Calculated properties

monoclinic hafnium oxide (space group P2$_{1}$/c), (F$_{\mathrm{O}}$–Ti$_{\mathrm{Hf}}$) defect complex, charge -1, spin 1, on the O site with 3 Hf at a mean 2.08 Å, about C1 symmetry, nucleus: Hf with 7 O at 2.06 to 2.25 Å, 4.0 Å from the atom with the most spin by hybrid DFT (HSE06) (remark: hardly checked against measurements for such a metal; the isotropic part lacks core polarization) → hafnium-177 hyperfine interaction tensor eigenvalue closest to zero 2.29 MHz, ¹⁷⁷Hf A-tensor eigenvalue of intermediate magnitude 2.35 MHz, ¹⁷⁷Hf principal hyperfine coupling constant (largest in magnitude) 2.94 MHz
HfZrO4 (space group Pc), F on O's site next to Y on Zr's site, polar orthorhombic phase, Hf and Zr in alternate (001) planes, charge -1, spin 1/2, on the O site with 1 Hf and 2 Zr at a mean 2.11 Å, about C1 symmetry, nucleus: Hf with 7 O at 2.06 to 2.23 Å, 3.39 Å from the atom with the most spin by hybrid DFT (HSE06) (remark: hardly checked against measurements for such a metal; this charge is never the stable one; the isotropic part lacks core polarization) → hafnium-177 hyperfine interaction tensor eigenvalue closest to zero 24.1 MHz, ¹⁷⁷Hf A-tensor eigenvalue of intermediate magnitude 26.3 MHz, ¹⁷⁷Hf principal hyperfine coupling constant (largest in magnitude) 26.7 MHz
hafnium silicate (space group I4$_{1}$/amd), (B$_{\mathrm{Si}}$–N$_{\mathrm{O}}$) defect complex, charge -1, spin 1/2, about Cs symmetry, nucleus: Hf with 7 O at 2.11 to 2.36 Å and 1 N at 2.24 Å, 2.24 Å from the atom with the most spin by hybrid DFT (HSE06) (remark: the isotropic part lacks core polarization) → hafnium-177 hyperfine interaction tensor eigenvalue closest to zero -19.9 MHz, ¹⁷⁷Hf A-tensor eigenvalue of intermediate magnitude -20.3 MHz, ¹⁷⁷Hf principal hyperfine coupling constant (largest in magnitude) -21.7 MHz
alpha-quartz SiO2 (space group P3221), Hf on Si's site next to Sn on Si's site, charge +1, spin 1/2, about C1 symmetry, nucleus: Hf with 6 O at 1.89 to 2.76 Å, part of the defect, 2.28 Å from the atom with the most spin by hybrid DFT (HSE06) (remark: the isotropic part lacks core polarization) → hafnium-177 hyperfine interaction tensor eigenvalue closest to zero -19.9 MHz, ¹⁷⁷Hf A-tensor eigenvalue of intermediate magnitude -20.1 MHz, ¹⁷⁷Hf principal hyperfine coupling constant (largest in magnitude) -21.1 MHz